Simulation summary

| compound | space group | functional | result |
|---|---|---|---|
| ThNiAl | P-62m | r²SCAN | hyperbolic spectral bandwidth Δ(ħω) 0.00 eV; mean imaginary part of the interband dielectric function from 800 to 2500 nm 44 |
| Sr5In2N4 | No. 64 | r²SCAN | slope of ln(magnetic moment) vs. ln(volume) 0.40; B 58.2 GPa |
| Ba2Pd6InBi | No. 12 | r²SCAN | Bader volume averaged over Ba sites 28.0 Å^3; Bader volume averaged over Pd sites 23.2 Å^3; Bader volume averaged over In sites 21.6 Å^3; Bader volume averaged over Bi sites 28.4 Å^3 |
| C16H13FN2O6 | P21 | r²SCAN+rVV10 | electron effective mass mn* (density of states) 17 m_0; NC (300 K) 1.7e+21 cm^-3; CB1–CB2 separation 0.00 eV; density of states effective mass of holes 21 m_0; effective density of states at the valence band edge at room temperature 2.5e+21 cm^-3; ΔE(VB1–VB2) 0.00 eV |
| La2MgTiO6 | C2/m | HSE06 | calculated bandgap 4.98 eV |
| PdSiP | No. 12 | r²SCAN | ⟨q_Bader⟩(Pd) -0.31 e; ⟨q_Bader⟩(Si) 1.55 e; ⟨q_Bader⟩(P) -1.24 e |
| NpPuO6 | No. 2 | r²SCAN+rVV10 | magnetic moment per atom 0.00 μ_B/atom |
| K2SrCeO4 | No. 10 | r²SCAN | Bader volume averaged over K sites 19.8 Å^3; Bader volume averaged over Sr sites 17.0 Å^3; Bader volume averaged over Ce sites 16.5 Å^3; Bader volume averaged over O sites 17.0 Å^3 |